First-principles data

Calculations on La2Au4ZnGa3 [C222] with HSE06 yield a mean density of states in a window of roughly ±0.4 eV centred on E_F of 0.454 states/eV per atom.
With r2SCAN+rVV10, we obtain for 1T-PtSe2 [P-3m1] (remark: doubtful: the average over energy may be far from the value at the Fermi level itself, and can even change the other way) a mean density of states in a window of roughly ±0.4 eV centred on E_F of 0.196 states/eV per atom.
Calculations on a boron-on-phosphorus substitution in ZrIrP [Pnma] (substituted fraction x = 1/8) with HSE06 yield a mean density of states in a window of roughly ±0.4 eV centred on E_F of 0.236 states/eV per atom.
With TM, we obtain for CsCl-type PdAl a mean density of states in a window of roughly ±0.4 eV centred on E_F of 0.344 states/eV per atom.
Calculations on the neutral titanium vacancy (site 1 of 3) in Ti5MoCo4 [P4/mmm] (periodic cell with 40 atoms) with HISS yield a mean density of states in a window of roughly ±0.4 eV centred on E_F of 0.532 states/eV per atom.
With r2SCAN, we obtain for neutral aluminum on the lanthanum site (next to 2 Al, 6 Ga and 4 La) in La3Ga3Al [P-1] (periodic cell with 28 atoms) a mean density of states in a window of roughly ±0.4 eV centred on E_F of 0.548 states/eV per atom.
With rev-vdW-DF2, we obtain for a neutral Sr vacancy (16-fold site) in SrZnGa [Imm2] (24-atom cell) a mean density of states in a window of roughly ±0.4 eV centred on E_F of 0.444 states/eV per atom.
Calculations on O substituting for N in Zr2N [I41/amd] (1 in 10) with r2SCAN yield a mean density of states in a window of roughly ±0.4 eV centred on E_F of 0.427 states/eV per atom.